* amorphous SiO$_2$ surface with an OH density of 4.1 nm⁻², reaction [C4H10O3P]* + Ru(dmbd)(CO)3 → [C4H10O3P]Ru(dmbd)(CO)2* + CO (Ru(dmbd)(CO)3 = tricarbonyl(2,3-dimethylbutadiene)ruthenium) at a full inhibitor layer of butylphosphonic acid (bound by BuPO3H2 + OH* → PC4H10O3* + H2O; 3.4 per nm²), less one molecule per cell,, A = 1.45 nm², P = 10 Pa: transition-state theory on rev-vdW-DF2//r2SCAN+rVV10 (remark: not checked against measurements; a higher saddle may lie on the way; an unconfirmed saddle; one patch of a glass that a learned potential made; the reference layer relaxed to a lower form; the slab has a lower form; with estimated vibrations) activation energy of the reaction from the adsorbed state, from the local Arrhenius slope at 250 °C 1.72 eV, log10 of the forward rate constant from the adsorbed state (s⁻¹) at 250 °C -2.9, decadic logarithm of the reverse reaction rate constant, k in s⁻¹, at 250 °C 10.8, log10 of the reaction probability per impingement at T = 250 °C -15.5